Simulation summary

| crystal | case | method | remark | activation barrier (from the adsorbed state) [eV] | transition-state energy (relative to the separated reactants) [eV] | reverse barrier [eV] | overall barrier (largest rise from any state to a later one) [eV] |
|---|---|---|---|---|---|---|---|
| α-cristobalite SiO2(101) with 4.9 F per nm² | etch step (*O)2SiF2 + COF2(g) → (*O)SiF3 + *OCOF (COF2 breaking the Si-O back bond; once the site has reacted with 1 HF), 1.63 nm² cell | rev-vdW-DF2//r2SCAN+rVV10 | r2SCAN+rVV10 missed its lab check on barriers | 1.73 | 1.51 | 1.63 | 1.73 |